Calculated properties

| Compound | Symmetry | System | Functional | net atomic charge of Co from Bader analysis, lowest-energy state [e] | Local magnetic moment on Co in the most stable configuration [Bohr magnetons] | Defect relaxation volume in the ground state [Å³] | d_min(Co-Si) in the lowest-energy configuration [Å] | d_min(Co-Ir) in the lowest-energy configuration [Å] |
|---|---|---|---|---|---|---|---|---|
| IrSi | Pnma | Co migration by the interstitial mechanism, axes b < a < c | DFT (r2SCAN) | -0.60 | 0.77 | 9.8 | 2.16 | 2.54 |